(CH₃)₂NNH₂* → CH₃N(CH₂)NH₂* + H* on Ru(0001) already carrying 9.8 × 10¹⁴ CO/cm², surface cell area 1.02 nm²
functional: r2SCAN+rVV10//rev-vdW-DF2
remark: the same calculation in rev-vdW-DF2 missed its lab check on clean surfaces' barriers; the layer rearranges into a higher form than its reference, and a lower one may exist; any barrier to entering the layer is left out
E_TS − E(gas-phase reactant): -1.08 eV